Simulation summary

## Y replacing Ga at the 180° (21-30) DW in wurtzite-phase GaN, array of kinks spaced 2.5 cells apart on an IDB*, wall moves as the kinks move, defect of charge 0, wall area 87 Å²/defect
r²SCAN+rVV10 results
shortest bond of Y (at its best place at the wall): 2.17 Å
Bader charge of Y (at its best place at the wall): 2.00 e
shortest bond of Y (in its preferred domain): 2.18 Å
Bader charge of Y (in its preferred domain): 2.00 e